Simulation summary

formula & symmetry & case & theory & formation energy [eV/atom] \\
\hline
Hf1 Mo1 O5 & P4/nmm, No. 129 & - & r2SCAN+rVV10 & -2.57 \\
Ru1 Sb1 Te4 & P1, No. 1 & - & r2SCAN+rVV10 & -0.21 \\
F1 Si1 Sn1 & P2/c, No. 13 & no spin & r2SCAN+rVV10 & -1.33 \\
Ge2 In3 & P2_1/m, No. 11 & - & DFT (r2SCAN) & 0.02 \\
As4 Co3 Cu1 Ta1 & Pm, No. 6 & - & r2SCAN+rVV10 & -0.25 \\
SrCrF4 & I4/mcm & - & r2SCAN+U & -3.50 \\
MgZn2Se3 & Cc & - & DFT (r2SCAN) & -1.05 \\
Ni3 P5 W1 & P2_1/m, No. 11 & - & r2SCAN+rVV10 & -0.44 \\